Simulation summary

At the r2SCAN+rVV10 level, the ligand transfer F* + AlF(CH3)2 → CH3* + AlF2(CH3), which hands CH3 to a top Si atom (originally bonded to 3 O and 1 F) on α-cristobalite SiO2(101) with 4.9 F per nm² (1.63 nm² cell) shows a Bader charge on the reacting Si atom in the transition state of 3.31 e, a Bader charge on the reacting F atom in the transition state of -0.92 e, a Bader charge on the reacting Al atom in the transition state of 2.50 e and a Bader charge on the reacting C atom in the transition state of -0.85 e.